Calculated properties

Compound, System, Theory, Result
polar o-phase of ZrO2 (Pca2₁), (001) film at -2% biaxial strain, r²SCAN+rVV10, mean Bader charge of Zr 2.69 e; mean Bader charge of O -1.34 e
"orthorhombic antipolar HfO2 (space group No. 61, Pbca) containing zirconium on 50% of its cation sites", "stress-free, one quasi-random Hf16Zr16O64 cell", r²SCAN+rVV10, mean Bader charge of Zr 2.69 e; mean Bader charge of Hf 2.73 e; mean Bader charge of O -1.36 e